According to r²SCAN+rVV10, single-layer GaInS2Se with the α-In2Se3 structure, layer sequence S–Ga–Se–In–S from the bottom (coherent P reversal, clamped lattice, initial state: fourfold metal bottom, sixfold top, s = path length in all-atom coordinates, polar form = fourfold metal below) (remark: not checked against measurements) has an out-of-plane offset of the central anion from the metals' mean height, positive upward, at s = 2.3 Å of -0.07 Å, an out-of-plane offset of the central anion from the metals' mean height, positive upward, at s = 2.65 Å of -0.17 Å, an out-of-plane offset of the central anion from the metals' mean height, positive upward, at s = 2.99 Å of -0.28 Å, an out-of-plane offset of the central anion from the metals' mean height, positive upward, at s = 3.34 Å of -0.36 Å, an out-of-plane offset of the central anion from the metals' mean height, positive upward, at s = 3.67 Å of -0.41 Å and an out-of-plane offset of the central anion from the metals' mean height, positive upward, at s = 4.02 Å of -0.44 Å.